Calculated properties

HSE06 hybrid DFT run on Li2ThS3 in C2/m, no. 12 finished: calculated band gap = 3.37 eV
r2SCAN meta-GGA run on Ba2Te3O10 in C2/m finished: density = 6.05 g/cm³